Calculated properties

Crystal; Symmetry; System; Theory; Remark; Result
the reaction H2O* → OH* + H* on Ru(10-15) precovered with 1.8 acac per nm²; -; 1.69 nm² cell, acac: acetylacetonate; harmonic transition-state theory on rev-vdW-DF2; "this method missed its lab check on clean surfaces' barriers; any barrier to entering the layer is left out"; log10 of the reaction probability per collision from the gas (300 °C, if the layer doesn't block it) -1.1
IrAl₃; P6₃/mmc; Na3As-type structure, in shear on (11-20) along [1-100], other stresses relaxed; r²SCAN; -; "true shear stress (at 1.4% shear strain) 0.53 GPa; true shear stress (at 3.5% shear strain) 1.57 GPa; true shear stress (at 7% shear strain) 3.46 GPa; true shear stress (at 10.5% shear strain) 4.86 GPa; true shear stress (at 14% shear strain) 6.68 GPa; true shear stress (at 17.5% shear strain) 8.27 GPa"
α-cristobalite SiO₂(101) with 4.9 Q³ silanols/nm²; -; "C atom (in C10H28GeO2SbSi2; bonded to 2 H, O and C; one of 2 alike) of the adsorbed product of the step O-Ge(OEt)3* + Sb(SiMe3)3 → O-Ge(OEt)2(Sb(SiMe3)2)* + SiMe3(OEt) (earlier: Ge(OEt)4 binds at O-H and loses OEt as EtOH), coverage 0.61 per nm²"; r²SCAN on r²SCAN+rVV10 geometries; "the product may have lower forms; less sure, as electrons probably drifted into a level that the hole pulls down"; "Bader charge of C (with the core hole, counting its charge) -0.58 e; adsorbate's gain of Bader electrons with the core hole (which overstates the charge transfer) 0.09"
short-circuited Mo(110)/Hf₀.₅Zr₀.₅O₂(001)/Mo(110) capacitor with a polar Pca2_1 film; -; 8 cation planes thick, ordered alloy, bcc Mo strained to fit the film, abrupt single-domain model, polarization counted from cubic fluorite, with 1/2 O removed for each outermost cation at its top interface, at the bottom electrode; PBEsol with a finer k-mesh on r²SCAN+rVV10 geometries; "the same calculation in r2SCAN+rVV10 missed its lab check; includes any change in the interface's bonding"; change in the electron barrier on polarization switching (pointing away from the electrode minus toward it) 0.00 eV
Ge(111) capped by a monolayer of F, one on each topmost Ge; -; "etch step (*Ge)2GeF2 + Br2(g) → (*Ge)GeBrF2 + *GeBr (Br2 breaking the Ge-Ge back bond; once the site has reacted with 1 F2), 1.25 nm² cell"; r²SCAN+rVV10; "a ligand bridges two atoms, which the equation doesn't show; an adsorbed atom starts beneath the surface; other bonds change too"; zero-point correction to the reaction energy (from the separated reactants to the product) 0.00 eV
Si0.5Ge0.5(100)-(2×1), with one H on each dimer atom; -; "band of the rock of CH3 bonded to Si (the 3rd highest in wavenumber of 3 such; one mode per cell) at the reacting site after the step Si-H* + SiMe3(NMe2) → Si-SiMe3* + HNMe2, 1.2 nm² cell"; r²SCAN+rVV10; "one random arrangement of the alloy; the product may have lower forms"; "harmonic wavenumber 674 cm-1; harmonic wavenumber with D in place of H 507 cm-1"
CaF2(111); -; reaction Ca* + CO(g) → Ca(CO)* at a top Ca atom (originally bonded to 7 F), 1.52 nm² cell; HSE06-D3(BJ)//r²SCAN+rVV10; not checked against measurements; reaction energy of the ligand's uptake -0.25 eV
thermal atomic layer deposition of Pt on Pt(111) using Pt(CH₂CHCH₂)₂, O₂ and NH₃, pulsed in that order; -; doses: 10 Pa for 2 s then 100 Pa for 10 s then 100 Pa for 10 s, with 5 s purges; a mean-field microkinetic model on optB88-vdW//rev-vdW-DF2 (worse than guessing on published processes); "this model missed its lab check; the precursor already loosens a ligand as it lands; the model has no sink for the precursor's carbon, so any that stays limits growth; unlimited, CVD-like growth from an endless supply of gas, with solid C favoured"; "net Pt growth per cycle (100 °C) 78 atoms/nm²; net Pt growth per cycle (200 °C) 14000 atoms/nm²; net Pt growth per cycle (400 °C) 78 atoms/nm²"
MgF₂; P4₂/mnm; rutile-type structure, in shear on (110) along [001], other stresses relaxed; PBEsol; -; "true shear stress (at 21% shear strain) 9.37 GPa; true shear stress (at 24.5% shear strain) 9.82 GPa; true shear stress (at 26.2% shear strain) 9.74 GPa; true shear stress (at 28% shear strain) 9.44 GPa"
WC; P-6m2; Cl trapped at a vacancy of W; r²SCAN; "not checked against measurements; the small cell strains the interstitial, raising its energy"; "log10 of the vacancies per host atom needed to trap half of the Cl (100 °C) -89.8; log10 of the vacancies per host atom needed to trap half of the Cl (400 °C) -50.0; log10 of the vacancies per host atom needed to trap half of the Cl (800 °C) -31.4"
surface reaction CH₃OH(ads) → CH₂OH(ads) + H(ads) on Ir(111) precovered with 1.9 ethylcyclopentadienyl groups per nm²; -; 1.61 nm² cell; RPBE//rev-vdW-DF2; any barrier to entering the layer is left out; energy of the transition state relative to the gas-phase reactant 1.02 eV
the reaction Al(C2H5)2F* → Al(C2H5)2* + F* on Al-terminated Ni2Al3(10-11); -; -; harmonic transition-state theory on r²SCAN+rVV10//rev-vdW-DF2; the same calculation in rev-vdW-DF2 missed its lab check on barriers; "log10 of the forward rate constant in s⁻¹ (200 °C) 6.6; log10 of the forward rate constant in s⁻¹ (300 °C) 7.6; log10 of the forward rate constant in s⁻¹ (400 °C) 8.3; log10 of the backward rate constant in s⁻¹ (300 °C, per site at unit coverages) 7.7; log10 of the reaction probability per collision from the gas (300 °C) 0.0"
AlN(0001) with 3/4 ML of F (1 ML = one per top-layer Al atom); -; Si atom (bonded to 2 H and 2 Cl) of intact adsorbed SiH2Cl2, coverage 1.00 per nm²; PBEsol ΔSCF on r²SCAN+rVV10 geometries; "not checked against measurements; the slab has an unscreened polarization field; at best metastable, as a reacted form is lower; a bond of the surface opens"; core-level Si 2p3/2 binding-energy shift (relative to Si bonded to 2 H and 2 Cl in gaseous SiH2Cl2) 0.04 eV
bare CoSi2(111), ending in a Si-Co-Si trilayer; -; ordered monolayer of the thiol C4H10S (R-SH → RS* + ½ H2, R = butyl), 5.47 molecules per nm², 2 per cell; rev-vdW-DF2; -; "number of gauche bonds in the tails 0 per cell; mean number of bonds to the surface 2 per molecule; mean bond length from the molecule's S to the surface's Si 2.23 Å; mean bond length from the molecule's S to the surface's Co 2.32 Å"
amorphous 1:2:1 indium-gallium-zinc oxide; -; "Ga atom (bonded to 4 O; 2.72 Å from the defect) at interstitial H (charge -1; as H on metal; nearest metals Ga at 1.6 Å, Ga at 2.7 Å, Ga at 2.9 Å, Zn at 3.2 Å and Zn at 3.4 Å)"; r²SCAN; "such values missed their lab check; a learned potential made the glass; usually not the lowest form at this charge"; "quadrupole coupling C_Q of ⁷¹Ga -16.1 MHz; field-gradient asymmetry η 0.50"
4H-SiC; P6₃mc; phosphorus-carbon pair (P_Si–C_Si), 4H polytype, charge 0, spin 1/2, on the quasi-cubic site of Si and the quasi-cubic site of Si, about C1 symmetry, nucleus: Si with 4 C at 1.88 to 1.90 Å, 2.68 Å from the atom with the most spin; DD-PBE0 on HSE06 geometries; "this charge is never the stable one; the isotropic part lacks core polarization"; "isotropic ²⁹Si hyperfine coupling a -39.0 MHz; axial ²⁹Si hyperfine coupling b (A∥ = a + 2b) -2.53 MHz"
diamond cubic Si; Fd3̄m; interstitial titanium atom, charge 0, spin 1, about C3v symmetry, nucleus: Si with 4 Si at 2.33 to 2.44 Å and 1 Ti at 2.43 Å, 2.43 Å from the atom with the most spin; DD-PBE0 on HSE06 geometries; the ground state is unsure; net spin on the atom (in its Voronoi cell) 0.032 electrons
β-Si3N4(10-10) with 4.5 NH2 and 4.5 NH per nm²; -; "etch step (*N)2SiF2 + HCl(g) → (*N)SiClF2 + *NH (HCl breaking the Si-N back bond; once the site has reacted with 1 HF), 1.32 nm² cell"; RPBE//r²SCAN+rVV10; "r2SCAN+rVV10 missed its lab check on barriers; a higher saddle may lie on the way; the saddle covers only a later part of the step; the saddle covers only part of the step"; reverse barrier 1.43 eV
amorphous 2:3:1 indium-gallium-zinc oxide; -; O atom (bonded to 2 In and 1 Ga at 1.84 to 2.12 Å), defect-free, quenched sample 7; HSE06 on r²SCAN geometries; "such values missed their lab check; a learned potential made the glass"; quadrupole coupling C_Q of ¹⁷O 5.08 MHz
TiB₂; P6/mmm; bound N–vacancy pair, with the vacancy on the Ti site,, N next to 2 B, including the vacancy's formation, N taken from NH3 with release of H2, removed Ti referred to the pure element; PBEsol on rescaled r²SCAN geometries; not checked against measurements; "solution energy (without zero-point energy) 9.11 eV; solution energy (with zero-point energy from r2SCAN) 8.69 eV"
gas-phase reaction TaF₅ + CH₃CH₂OH → Ta(CH₃CH₂O)F₄ + HF; -; -; CCSD(T)//ωB97X-D3(BJ); "the same calculation in ωB97M-V missed its lab check on activation energies; the saddle lies below the separated products; its basis overbinds saddles with such heavy atoms, so the barrier is probably too low"; activation enthalpy at 298 K (from separated reactants, singlet path) -20.7 kJ/mol
reaction Hf(cyclo[C(CH2)CHCHCHCH])(CH3O)(MeCp)(CH3)* → Hf(CH3O)(MeCp)(CH3)* + cyclo[C(CH2)CHCHCHCH]* on Si-terminated HfSi(210) (axes b < c < a); -; -; harmonic transition-state theory on optB88-vdW//rev-vdW-DF2; "the same calculation in rev-vdW-DF2 missed its lab check on barriers; an adsorbate's ring lies on the surface, and has nearly left its metal"; "log10 of the forward rate constant in s⁻¹ (200 °C) 6.8; log10 of the forward rate constant in s⁻¹ (300 °C) 7.8; log10 of the forward rate constant in s⁻¹ (400 °C) 8.5"
amorphous In-Zn-O with In:Zn = 1:5; -; In atom (bonded to 4 O at 2.03 to 2.10 Å), defect-free, quenched sample 6; r²SCAN; "such values missed their lab check, which had only other elements; a learned potential made the glass"; "quadrupole coupling C_Q of ¹¹⁵In 251 MHz; field-gradient asymmetry η 0.68"
adsorbate-free W (110) facet; -; "surface W atom (bonded to 10 W, and to Zn of the adsorbate; level with the adsorbate-free surface's top heavy atom; one of 3 alike) beside intact adsorbed ZnEt2, coverage 0.88 per nm²"; r²SCAN on r²SCAN+rVV10 geometries; at best metastable, as a reacted form is lower; "Bader charge of W (ground state) 0.00 e; Bader charge of W (with the core hole, counting its charge) -0.61 e"
Ni₂Si; Pnma; unsupported (001) film with a thickness of 1.75 nm, made, 30 atomic layers, both faces Ni-terminated and cut 0.64 Å above the next Si layer, 300 K, current along [100]; RPBE on rescaled r²SCAN geometries; not checked against measurements; "ballistic conductance per width (Fermi level shifted by -0.2 eV) 9.02 G₀/nm; ballistic conductance per width (Fermi level shifted by -0.1 eV) 10.2 G₀/nm; ballistic conductance per width (Fermi level shifted by +0.1 eV) 10.9 G₀/nm; ballistic conductance per width (Fermi level shifted by +0.2 eV) 12.0 G₀/nm"
HfZrO4; Pc; Al on Hf's site next to Y on Zr's site, polar orthorhombic phase, Hf and Zr in alternate (001) planes, charge -1, spin 1/2, about C1 symmetry, nucleus: Hf with 7 O at 2.02 to 2.37 Å, 2.37 Å from the atom with the most spin; PBEsol on HSE06 geometries; "this charge is never the stable one; the isotropic part lacks core polarization"; "isotropic ¹⁷⁷Hf hyperfine coupling a -11.1 MHz; axial ¹⁷⁷Hf hyperfine coupling b (A∥ = a + 2b) -0.30 MHz"
tetragonal (P42/nmc) Hf₀.₅Zr₀.₅O₂:La,H with La at a cation-site fraction of 3.12% and H at an anion-site fraction of 1.56%; -; stress-free, one quasi-random Zr16Hf15LaO63H cell; r²SCAN+rVV10; -; volume per cation site 33.67 Å³
clean TiN(100); -; W atom (bonded to O and 4 Cl, and to N of the surface) of intact adsorbed WOCl4, coverage 0.86 per nm²; r²SCAN ΔSCF on r²SCAN+rVV10 geometries; "its lab check passed, but had no case like this; its calibration, in a metal, may not carry over; less sure for a transition metal in a compound"; core-level W 4f7/2 binding energy (from the Fermi level, calibrated to one measured line) 32.98 eV
gaseous Pd(allyl)F; -; name: (allyl)fluoropalladium; G0W0@ωB97X-D3(BJ)//ωB97X-D3(BJ); not checked against measurements; "binding energy of occupied level 13 (counted from the highest, with levels of like energy grouped) 17.8 eV; binding energy of occupied level 14 (counted from the highest, with levels of like energy grouped) 20.0 eV; binding energy of occupied level 15 (counted from the highest, with levels of like energy grouped) 23.1 eV; binding energy of occupied level 16 (counted from the highest, with levels of like energy grouped) 26.7 eV; binding energy of occupied level 17 (counted from the highest, with levels of like energy grouped) 32.3 eV"
gas-phase reaction HfCpCl3 + SiF(OSiH3)3 → HfCpCl2F + SiCl(OSiH3)3; -; "second reactant: a molecular model of a fluoride; surface modeled: silica"; ωB97M-V//ωB97X-D3(BJ); not checked against measurements; "Gibbs energy of reaction at 100 °C and 1 bar 31.1 kJ/mol; Gibbs energy of reaction at 200 °C and 1 bar 30.9 kJ/mol; Gibbs energy of reaction at 300 °C and 1 bar 30.7 kJ/mol; Gibbs energy of reaction at 400 °C and 1 bar 30.5 kJ/mol"
HfO₂ (polar orthorhombic, No. 29) doped with Sr and Mo on 6.25% and 6.25% of the cation sites respectively; -; stress-free, one quasi-random Hf28Sr2Mo2O64 cell; LDA; -; "mean static permittivity (at fixed strain) 24.3; static permittivity along the long axis a (at fixed strain) 21.3; static permittivity along b (at fixed strain) 27.0; static permittivity along the polar axis c (at fixed strain) 24.6"
amorphous phase of Ga₂O₃; -; one Ar atom; PBE0-D3(BJ) on r²SCAN+rVV10 geometries; "not checked against measurements; a learned potential made the glass"; solution energy at the lowest site (from the free gas, negative if bound, median over 5 cells) 1.09 eV